r2SCAN meta-GGA predicts that the (101) face of SrCa2Zn3 intermetallic [No. 123] (10.5 Å thick) has a surface energy of 0.78 J/m².
DFT (PBEsol) predicts that the (10-10) surface of Li3CeSb2 [P-3m1] (15.7 Å film) has a surface energy of 1.01 J/m².
DFT (PBEsol) gives the (110) face of Mg2Sc2Pd intermetallic [No. 139] (6.9 Å thick) a surface energy of 1.09 J/m².
r2SCAN meta-GGA predicts that the (010) face of NbCoAl intermetallic [No. 62] (5.8 Å thick) has a surface energy of 2.32 J/m².
MACE-MPA-0 (machine-learned potential) gives the (110) face of Ti2WNi intermetallic [No. 123] (4.4 Å thick) a surface energy of 2.07 J/m².
DFT-LDA gives the (110) face of lead tin sulfide (Pb4SnS5) [No. 12] (7.8 Å thick) (remark: doubtful: it includes the strain energy of another functional's geometry) a surface energy of 0.51 J/m².
DFT-LDA predicts that the (110) face of cesium uranium gold telluride (CsUAuTe3) [No. 63] (8.4 Å thick) (remark: doubtful: it includes the strain energy of another functional's geometry) has a surface energy of 0.47 J/m².
MACE-MPA-0 (machine-learned potential) predicts that the (010) surface of TlGaO2 [Ima2] (4.0 Å film) has a surface energy of 0.62 J/m².